With r2SCAN+rVV10 with HSE06 band edges, we obtain for a film of orthorhombic SrZrO₃(001) on BeTe(110) an Ev(SrZrO₃) - Ev(BeTe) of -3.51 eV and an Ec(SrZrO₃) - Ec(BeTe) of -0.589 eV.

Calculations on a (112)-oriented surface of HfNi₄Be₂Si₂ in P4/mmm (spin polarization neglected) with r²SCAN yield a γ_surf of 2.14 J/m^2.

Calculations on a Ti(0001)/ZnO(112̄0) stack with r2SCAN+rVV10 (remark: this method failed a lab check: work of separation) yield an ideal work of separation of 4.54 J/m^2.

Calculations on a bcc W(110)/TiSi(110) stack, coincidence cell 2 with r2SCAN+rVV10 yield an ideal work of separation of 4.05 J/m^2, a d_min (film–substrate) of 2.35 Å and a work function difference (W minus TiSi) of 0.941 eV.

Calculations on Sc₃Pt on a-HfO₂ with r2SCAN with HSE06 band edges (remark: a learned potential made the glass; doubtful) yield a ΦBp of 4.54 eV.

With G0W0 with spin-orbit coupling, we obtain for SrAg2F8 in I422 a theoretical energy gap of 5.46 eV.

Calculations on a LiF(100)/AlAs(100) stack with r2SCAN+rVV10 yield an ideal work of separation of 0.562 J/m^2, a d_min (film–substrate) of 1.86 Å and an interface dipole of -2.69 eV.

Calculations on monolayer phosphorene supported on TaS₂ with r2SCAN+rVV10 yield a work of separation without relaxation of 0.331 J/m^2, an equilibrium interlayer distance deq of 3.33 Å, a work function Φ of the contact of 6.11 eV and a sheet-induced vacuum level shift of -0.815 eV.

Calculations on amorphous Sc0.8Hf0.2O0.97N0.42 on 4H-SiC with dielectric-dependent PBE0 (remark: a learned potential made the glass) yield a theoretical insulator band gap of 4.07 eV.

Calculations on Ir₃Ta on a-Al₂O₃ with r²SCAN (remark: a learned potential made the glass) yield a Φm,vac (separated metal slab) of 4.67 eV and an ideal work of separation with unrelaxed surfaces of 2.21 J/m^2.

With r2SCAN+rVV10 with HSE06 band edges, we obtain for a film of hexagonal Si₃N₄(101̄0) on TiO₂(100) [P4₂/mnm], coincidence cell 2 an Ev(Si₃N₄) - Ev(TiO₂) of 1.82 eV and an Ec(Si₃N₄) - Ec(TiO₂) of 4.24 eV.

Calculations on a KI(100)/ScAlN₂(010) [wurtzite (10-10)] stack with r2SCAN+rVV10 yield an ideal work of separation of 0.878 J/m^2, a d_min (film–substrate) of 2.79 Å and an interface dipole of -0.366 eV.

With r2SCAN+rVV10 with HSE06 band edges, we obtain for a film of MgGeP₂(100) on ZnO(112̄0) an Ev(MgGeP₂) - Ev(ZnO) of 1.65 eV and an Ec(MgGeP₂) - Ec(ZnO) of 1.21 eV.

Calculations on Tl2Ga4O9 in P63/mcm with r2SCAN+rVV10 yield an atomic volume of 11.4 A^3/atom.

Calculations on a MgI₂(0001)/AlF₃(011̄2) stack with r2SCAN+rVV10 yield an ideal work of separation of 0.161 J/m^2, a d_min (film–substrate) of 3.20 Å and an interface dipole of -0.0681 eV.

Calculations on ScAl₇O₁₂ in R3̄ with r²SCAN yield a net spin moment of 0.00 μB/atom.